Simulation summary

Crystal	Space group	Case	Method	Remark	Result
Sr2Ni(SeO3)2Cl2	P21/c	-	r2SCAN+U	-	RMS atomic displacement (O, a axis, 298 K) 0.106 Å; rms displacement of O along the b axis at 298 K 0.112 Å; rms displacement of O along c at 298 K 0.115 Å
Sc(H2PO4)3	R3c	electrons	r2SCAN+SOC	The electrons are so heavy that they may hop rather than move in bands, which the calculation assumes	S (600 K, doping 1e+18 cm⁻³) -814 μV K⁻¹; S (600 K, doping 1e+19 cm⁻³) -616 μV K⁻¹; S (600 K, doping 1e+20 cm⁻³) -418 μV K⁻¹; S (600 K, doping 1e+21 cm⁻³) -218 μV K⁻¹
orthorhombic CuGaTeSe	I2<sub>1</sub>2<sub>1</sub>2<sub>1</sub>	electron carriers	r2SCAN+SOC	The undoped crystal's own electrons and holes change the coefficient by 10 μV/K or more up to 10¹⁸ per cm³ at 900 K, and the second set's often at heavier doping and lower temperature too. Those values hang on the gap, and on giving electrons and holes the same relaxation time. r2SCAN usually makes a gap too narrow. HSE06 gives these bands a gap of 1.09 eV	S (900 K, doping 1e+18 cm⁻³) -253 μV K⁻¹; S (900 K, doping 1e+19 cm⁻³) -217 μV K⁻¹; S (900 K, doping 1e+20 cm⁻³) -140 μV K⁻¹
tetragonal AgTaF<sub>6</sub>	P4<sub>2</sub>/mcm	-	DFT-r2SCAN	has imaginary modes; without LO-TO splitting	highest optical phonon frequency at Γ 692 1/cm